gas-phase abstraction from the scandium complex Sc(N(CH3)2)3 by Cl, yielding Sc(CH3NCH2)(N(CH3)2)2 and HCl | ωB97X-D3(BJ) | length of the reacting C–H bond in the first reactant: 1.11 Å | MBO(C–H) for the reacting bond in the first reactant: 0.95 | q(Sc) (Hirshfeld, reactant 1): 0.68 e | first-reactant Hirshfeld net charge on the reacting C: -0.07 e
abstraction reaction Ta(CH3O)5 + O → Ta(CH3O)4(HCHO) + OH in the gas phase | ωB97X-D3(BJ) | length of the reacting C–H bond in the first reactant: 1.10 Å | MBO(C–H) for the reacting bond in the first reactant: 0.96 | q(Ta) (Hirshfeld, reactant 1): 0.87 e | first-reactant Hirshfeld net charge on the reacting C: -0.03 e
the transition state of the gas-phase abstraction Ti(CH3)2Cp2 + Cl → Ti(CH2)(CH3)Cp2 + HCl, doublet path | ωB97X-D3(BJ) | breaking C–H bond length: 1.41 Å | Mayer bond order for the C-H bond being cleaved: 0.39 | forming Cl–H bond length: 1.49 Å | Mayer bond order of the developing chlorine–hydrogen bond: 0.58